At the r2SCAN meta-GGA level, K$_{3}$Na$_{4}$Si$_{3}$(BF$_{4}$)F$_{18}$ (No. 44) shows a linear pressure coefficient of E$_{g}$ of 164 meV/GPa, a calculated change in band gap per unit volumetric strain of -5.41 eV, a calculated slope of the minimum direct gap vs. ln(V/V$_{0}$) of -5.41 eV and a hydrostatic bulk modulus of 32.9 GPa.
According to r2SCAN meta-GGA, KNa$_{2}$NiO$_{2}$ (No. 139) has a linear pressure coefficient of E$_{g}$ of -9.6 meV/GPa, a calculated change in band gap per unit volumetric strain of 0.43 eV, a calculated slope of the minimum direct gap vs. ln(V/V$_{0}$) of 0.33 eV, a d ln M/d ln V of 0.14 and a hydrostatic bulk modulus of 45.1 GPa.
According to r²SCAN+rVV10, Sr$_{5}$SbP$_{2}$ (No. 140) has a linear pressure coefficient of E$_{g}$ of 45.9 meV/GPa, a calculated change in band gap per unit volumetric strain of -1.72 eV, a calculated slope of the minimum direct gap vs. ln(V/V$_{0}$) of 0.41 eV, a d ln M/d ln V of 0.00 and a hydrostatic bulk modulus of 37.5 GPa.
At the r2SCAN meta-GGA level, CaCl$_{2}$ (No. 61) shows a linear pressure coefficient of E$_{g}$ of 9.7 meV/GPa, a calculated change in band gap per unit volumetric strain of -0.35 eV, a calculated slope of the minimum direct gap vs. ln(V/V$_{0}$) of 0.19 eV and a hydrostatic bulk modulus of 35.9 GPa.
At the r2SCAN meta-GGA level, PdAs$_{2}$O$_{6}$ (No. 162) shows a linear pressure coefficient of E$_{g}$ of 1.8 meV/GPa, a calculated change in band gap per unit volumetric strain of -0.28 eV, a calculated slope of the minimum direct gap vs. ln(V/V$_{0}$) of -0.34 eV, a d ln M/d ln V of -0.01 and a hydrostatic bulk modulus of 154 GPa.
According to r²SCAN+U, Ca$_{2}$MgFe(CO$_{3}$)$_{4}$ (No. 2) has a linear pressure coefficient of E$_{g}$ of -19.7 meV/GPa, a calculated change in band gap per unit volumetric strain of 1.88 eV, a d ln M/d ln V of -0.01 and a hydrostatic bulk modulus of 95.5 GPa.
According to r²SCAN+U, ScMo2O6 (P21) has a linear pressure coefficient of E$_{g}$ of -11.9 meV/GPa, a calculated change in band gap per unit volumetric strain of 2.55 eV, a calculated slope of the minimum direct gap vs. ln(V/V$_{0}$) of 2.97 eV, a d ln M/d ln V of 0.34 and a hydrostatic bulk modulus of 214 GPa.
According to r²SCAN+rVV10, C$_{18}$H$_{12}$N$_{6}$O$_{4}$Zn (No. 5) has a linear pressure coefficient of E$_{g}$ of -155 meV/GPa, a calculated change in band gap per unit volumetric strain of 2.40 eV, a calculated slope of the minimum direct gap vs. ln(V/V$_{0}$) of 2.27 eV and a hydrostatic bulk modulus of 15.5 GPa.
At the r2SCAN meta-GGA level, MgTiIr$_{2}$ (No. 225) shows a linear pressure coefficient of E$_{g}$ of 5.5 meV/GPa, a calculated change in band gap per unit volumetric strain of -1.18 eV, a calculated slope of the minimum direct gap vs. ln(V/V$_{0}$) of -0.82 eV and a hydrostatic bulk modulus of 215 GPa.
At the r2SCAN meta-GGA level, Ba$_{5}$TiN$_{4}$F$_{2}$ (No. 38) shows a linear pressure coefficient of E$_{g}$ of 26.4 meV/GPa, a calculated change in band gap per unit volumetric strain of -1.60 eV, a calculated slope of the minimum direct gap vs. ln(V/V$_{0}$) of -1.71 eV and a hydrostatic bulk modulus of 60.5 GPa.
According to r²SCAN+rVV10, C$_{12}$H$_{16}$CoN$_{6}$O$_{2}$S$_{2}$ (No. 2) has a linear pressure coefficient of E$_{g}$ of 19.6 meV/GPa, a calculated change in band gap per unit volumetric strain of -0.26 eV, a calculated slope of the minimum direct gap vs. ln(V/V$_{0}$) of -0.12 eV, a d ln M/d ln V of -0.05 and a hydrostatic bulk modulus of 13.3 GPa.
At the r2SCAN meta-GGA level, RbLaO$_{2}$ (No. 166) shows a linear pressure coefficient of E$_{g}$ of -27.3 meV/GPa, a calculated change in band gap per unit volumetric strain of 1.88 eV, a calculated slope of the minimum direct gap vs. ln(V/V$_{0}$) of 1.88 eV and a hydrostatic bulk modulus of 68.9 GPa.
According to r2SCAN meta-GGA, LiGaCl$_{4}$ (No. 14) has a linear pressure coefficient of E$_{g}$ of -74.1 meV/GPa, a calculated change in band gap per unit volumetric strain of 0.68 eV, a calculated slope of the minimum direct gap vs. ln(V/V$_{0}$) of 0.68 eV and a hydrostatic bulk modulus of 9.1 GPa.
According to r²SCAN+rVV10, C14H26CoO6 (P-1) has a linear pressure coefficient of E$_{g}$ of 0.1 meV/GPa, a calculated change in band gap per unit volumetric strain of 0.00 eV, a calculated slope of the minimum direct gap vs. ln(V/V$_{0}$) of -0.08 eV, a d ln M/d ln V of 0.00 and a hydrostatic bulk modulus of 12.6 GPa.
In experiments on AlN (wurtzite, P63mc), the pressure slope of the gap is 49 meV/GPa and the bulk modulus is 210 GPa (300 K). According to r2SCAN meta-GGA, 4H-AlN (P63mc) has a linear pressure coefficient of E$_{g}$ of 7.2 meV/GPa, a calculated change in band gap per unit volumetric strain of -1.53 eV, a calculated slope of the minimum direct gap vs. ln(V/V$_{0}$) of -9.15 eV and a hydrostatic bulk modulus of 211 GPa.
At the r2SCAN meta-GGA level, Rb$_{2}$Gd$_{4}$Cu$_{4}$S$_{9}$ (No. 12) shows a linear pressure coefficient of E$_{g}$ of -26.2 meV/GPa, a calculated change in band gap per unit volumetric strain of 1.51 eV, a calculated slope of the minimum direct gap vs. ln(V/V$_{0}$) of 0.33 eV, a d ln M/d ln V of 0.01 and a hydrostatic bulk modulus of 57.6 GPa.